[SevenNet-0 (machine-learned potential)] TiSiC2 [P6_3mc] (remark: without LO-TO splitting): top optical phonon = 742 cm⁻¹
[DFT (PBE)] Zr3Ta2C5 [R-3m] (remark: without LO-TO splitting): top optical phonon = 655 cm⁻¹
[PET-MAD-S 1.6 (machine-learned potential)] Ti3S4 [P6_3/m] (remark: without LO-TO splitting): top optical phonon = 392 cm⁻¹
[DFT (PBEsol)] YNbO4 [P2_1] (remark: without LO-TO splitting): top optical phonon = 752 cm⁻¹ [lab value: YNbO4 (M fergusonite (monoclinic), C2/c): highest zone-centre phonon = 832 cm⁻¹ (Raman-active modes only, Raman spectroscopy)]
[DFT (PBEsol)] TaNbN2 [P-6m2] (remark: without LO-TO splitting): top optical phonon = 665 cm⁻¹
[SevenNet-0 (machine-learned potential)] VMnAlB2 [Amm2] (remark: without LO-TO splitting): top optical phonon = 776 cm⁻¹
[PET-OMAD-S (machine-learned potential)] ScInGaN3 [P2_1/m] (remark: without LO-TO splitting): top optical phonon = 628 cm⁻¹
[DFT (PBEsol)] AgCuAl3 [P3m1] (remark: without LO-TO splitting): top optical phonon = 336 cm⁻¹
[PET-OMAD-S (machine-learned potential)] TaNbC2 [P-6m2] (remark: without LO-TO splitting): top optical phonon = 656 cm⁻¹
[SevenNet-0 (machine-learned potential)] IrNiSi2 [Pmm2] (remark: without LO-TO splitting): top optical phonon = 366 cm⁻¹
[SevenNet-l3i5 (machine-learned potential)] TiTaAl4 [Amm2] (remark: without LO-TO splitting): top optical phonon = 347 cm⁻¹
[PET-OMat-S (machine-learned potential)] AgCuAl [C2/m] (remark: without LO-TO splitting): top optical phonon = 320 cm⁻¹